DFT results

AlBNP [No. 187] | r2SCAN+rVV10 | cell volume per atom: 15 Å^3/atom
ordered In0.8Al0.2Sb(010) [No. 8], thickness t = 4.6 Å | vdW-DF-C09 | calculated E_g (direct): 1.451 eV
InI(001) [No. 63], thickness t = 11.7 Å | BLYP | calculated E_g (direct): 1.592 eV
loellingite FeAs2(100), thickness t = 13.1 Å | MACE-MPA-0 (machine-learned potential) | E_surf: 1.8 J/m^2
ordered In0.5AlGa0.5O3 [No. 146] | MACE-MPA-0+D3(BJ) (machine-learned potential) | Θ_D (elastic): 664.5 K
CuPt-ordered Al0.5Ga0.5As | MACE-MPA-0 (machine-learned potential) | cell volume per atom: 24 Å^3/atom
ordered Ta0.5Nb0.5N [No. 36], molybdenum on the tantalum site (MoTa), site fraction 1/8 | DFT (PBEsol) | ΔE_sub: 1.4 eV
YPtCd [No. 107], neutral vacancy on the cadmium sublattice (VCd), 27-atom host supercell, chemical potentials taken from the elemental phases | DFT-LDA (remark: doubtful: it includes the strain energy of another functional's geometry) | E_form: 0.4 eV
WO3 [No. 113], nitrogen on the oxygen site (NO) (next to 1 W), 8.33% N substitution | r2SCAN meta-GGA | unit-cell parameter a: 7.650 Å | c: 3.869 Å | mean nearest-neighbor distance d_NN of the dopant site: 1.914 Å | per-atom volume change ΔV/V_0: 0.939 %
PdHfO3(11-20) [No. 148], thickness t = 5.5 Å | DFT (PBE) (remark: doubtful: the cells may differ in a second way, such as a distortion that only some of them made, so their differences needn't come from the stated change) | E_surf: 0.2 J/m^2
ordered Si0.5Sn0.5 [No. 160], phosphorus on the silicon site (PSi) (next to 4 Sn), 6.25% P substitution | DFT (PBE) | unit-cell parameter a: 4.276 Å | c: 42.32 Å | mean dopant–neighbour distance over the 4 closest atoms: 2.653 Å | per-atom volume change ΔV/V_0: 0.121 %
Hf2Nb4B3C2 [C2] | DFT (PBE) | cell volume per atom: 13 Å^3/atom
ordered Al0.75In0.25P [No. 215], neutral vacancy on the phosphorus sublattice (VP), supercell size: 32 atoms | rev-vdW-DF2 | highest spin moment of any atom: 0.047 μB
CoPtAuCu(110) [No. 25], thickness t = 6.7 Å | DFT (PBE) | workfunction: 5.1 eV
VSnO4(100) [No. 65], thickness t = 13.0 Å | PW91 (remark: doubtful: it includes the strain energy of another functional's geometry) | E_surf: 0.8 J/m^2
HfTa2C3 [No. 164], neutral vacancy on the tantalum sublattice (VTa) (site 1 of 3), 48-atom host supercell, chemical potentials taken from the elemental phases | PET-OMat-S (machine-learned potential) | E_form: 4.9 eV